TiNb5C3 (No. 157)
functional: DFT-r2SCAN
remark: doubtful: the cell and its end members may not have kept one structure
Nb2C–Ti2C mixing energy (P-3m1 endmembers as reference): -4.391 meV atom⁻¹